r2SCAN+rVV10 run on vacuum-separated Hf₀.₅Zr₀.₅O₂ (001) slab containing 6 cation planes and constructed from the tetragonal structure (space group P42/nmc), hkl relative to a 3.6 Å × 3.6 Å × 5.2 Å cell, alternating Hf and Zr cation planes, each surface covered with 2 NH₃ per 26 Å² cell (remark: not checked against measurements; it may have no barrier to the lower form; only metastable) finished: mean bond length in cation plane 1 from each surface, averaged over both sides = 2.105 Å, mean bond length in cation plane 2 from each surface, averaged over both sides = 2.126 Å, mean bond length in cation plane 3 from each surface, averaged over both sides = 2.137 Å
r2SCAN+rVV10 run on cubic HfO₂ (111) slab model (space group P4̄3m, 5 cation layers, no substrate), at -4.5% biaxial strain, bare, held to its symmetry (remark: not checked against measurements; keeps its phase only while its symmetry is held) finished: mean metal–ligand bond distance ⟨d⟩ in metal layer 1 numbered from the positive polar face = 2.141 Å, mean metal–ligand bond distance ⟨d⟩ in metal layer 2 numbered from the positive polar face = 2.136 Å, mean metal–ligand bond distance ⟨d⟩ in metal layer 3 numbered from the positive polar face = 2.138 Å, mean metal–ligand bond distance ⟨d⟩ in metal layer 4 numbered from the positive polar face = 2.137 Å, mean metal–ligand bond distance ⟨d⟩ in metal layer 5 numbered from the positive polar face = 2.152 Å
r2SCAN+rVV10 run on polar o-phase (Pca21) ZrO₂ (100) film with 6 layers of metal ions and vacuum on both sides, biaxially strained by +1.5%, bare surfaces, polar axis [001] (remark: not checked against measurements; it may have no barrier to the lower form; only metastable) finished: mean bond length in cation plane 1 from each surface, averaged over both sides = 2.067 Å, mean bond length in cation plane 2 from each surface, averaged over both sides = 2.128 Å, mean bond length in cation plane 3 from each surface, averaged over both sides = 2.145 Å
r2SCAN+rVV10 run on isolated TiO₂(101) slab of 4 cation layers cleaved from bulk anatase (I41/amd), 2×1 slab, coverage of 2 H₂O per 39 Å² on each face (remark: not checked against measurements) finished: mean bond length in cation plane 1 from each surface, averaged over both sides = 1.939 Å, mean bond length in cation plane 2 from each surface, averaged over both sides = 1.944 Å